First-principles data

crystal; symmetry; system; functional; result
elemental silicon; Fd-3m; ordered substitutional alloy with Mg occupying 1/16 of the Si sites, neutral Si15Mg cell of symmetry F-43m, in shear on (111) along [11-2], other stresses relaxed; r2SCAN; "volume change (at 1.4% shear strain) 0.0 %; volume change (at 3.5% shear strain) 0.0 %; volume change (at 7% shear strain) -0.1 %; volume change (at 10.5% shear strain) -0.4 %; volume change (at 14% shear strain) -0.7 %; volume change (at 17.5% shear strain) -1.2 %"
indium monophosphide; F-43m; ordered substitutional alloy with C occupying 1/8 of the In sites, neutral In7CP8 cell of symmetry F-43m, in shear on (111) along [11-2], other stresses relaxed; r2SCAN; "volume change (at 21% shear strain) -2.2 %; volume change (at 22.8% shear strain) -2.8 %; volume change (at 24.5% shear strain) -5.3 %"
gallium mononitride; P6_3mc; ordered substitutional alloy with Sc occupying 1/2 of the Ga sites, wurtzite structure, neutral GaScN2 cell of symmetry P3m1, Sc fills whole (0001) planes, in shear on (10-10) along [-12-10], other stresses relaxed; r2SCAN; "volume change (at 21% shear strain) -2.4 %; volume change (at 24.5% shear strain) -3.7 %"
aluminium nitride; P6_3mc; ordered substitutional alloy with Zn occupying 1/8 of the Al sites, wurtzite structure, neutral Al7ZnN8 cell of symmetry P3m1, in tension along [0001], other stresses relaxed; r2SCAN; "volume change (at 1% tensile strain) 0.5 %; volume change (at 2.5% tensile strain) 1.4 %; volume change (at 5% tensile strain) 3.1 %; volume change (at 7.5% tensile strain) 5.0 %; volume change (at 10% tensile strain) 6.9 %; volume change (at 12.5% tensile strain) 9.1 %"